[DFT-HSE06] Cd2In3P3Se3Zn (#8): formation energy = -0.5 eV per atom
[DFT-r2SCAN] Cd2Hg3S2Te3 (R3m), (11-20) surface, 6.6 Å film: surface energy per unit area = 0.2 J/m²
[r2SCAN+SOC] N4NbTiW2 (#38), neutral N interstitial, 24-site supercell, all Δμ = 0 relative to the elemental phases (remark: doubtful: it includes the strain energy of another functional's geometry): formation energy = 4.1 eV
[SevenNet-l3i5 (machine-learned potential)] AlGaNi8Sb2Zr4 (#12): formation energy = -0.6 eV per atom
[SCAN+rVV10] Mo3InS3 (P63/m), (0001) surface, 11.1 Å film (remark: doubtful: it includes the strain energy of another functional's geometry): surface energy per unit area = 1.2 J/m²
[DFT-r2SCAN] Al6As5P (#21), Te substitutional on As (site 1 of 3), 1 out of 10: unit-cell edge length a = 5.685 Å, lattice constant b = 16.88 Å, length of lattice vector c = 5.713 Å, ⟨d⟩ from the doped site to its 4 NNs = 2.701 Å, per-atom volume change ΔV/V0 = 1.664 %
[DFT-r2SCAN] Hf6MoAl (I4/mmm), (100) surface, 11.3 Å film: surface energy per unit area = 1.9 J/m²
[DFT-r2SCAN] CsZnAs (C2/m): computed E_gap = 1.4 eV
[r2SCAN+rVV10] Cu2GeHgS2Se2 (#42), In substitutional on Hg, 1 out of 4: ΔE_sub = -0.2 eV
[r2SCAN+SOC] Ca2Pd3Sb (P63/mmc), (10-10) surface, 4.8 Å film: electronic density of states near the Fermi level (within about 0.2 eV) = 0.622 states/eV per atom
[HISS] AgCuSr(100) surface (#119), 8.5 Å thick film: computed E_gap = 0.0 eV
[DFT-PBEsol] MoTa3 (#51): electronic density of states near the Fermi level (within about 0.2 eV) = 0.916 states/eV per atom
[DFT-HSE06] CuRb5Sb2 (#166): computed width of the largest electronic gap close to EF = 1.219 eV, computed occupied-unoccupied gap = 1.219 eV
[vdW-DF2] NTi2(10-11) surface (#162), 12.9 Å thick film: electronic density of states near the Fermi level (within about 0.2 eV) = 0.958 states/eV per atom
[DFT-PBEsol] As2In6NP3 (#8), neutral N-on-P antisite defect (site 2 of 3), 36-site supercell, all Δμ = 0 relative to the elemental phases: formation energy = 1.2 eV
[DFT-r2SCAN] Ca2FeSbO6 (P21/c), neutral He interstitial, 40-atom cell (remark: not the ground state): computed width of the largest electronic gap close to EF = 1.474 eV, computed occupied-unoccupied gap = 1.474 eV